{"formula": "Ag3Al2GaS6", "sg": "P31m", "xc": "r2SCAN+D3(BJ)", "remark": "doubtful: it includes the strain energy of another functional's geometry", "E_mix (ref. AgAlS2 and AgGaS2, both P3m1) [meV per atom]": 1.751}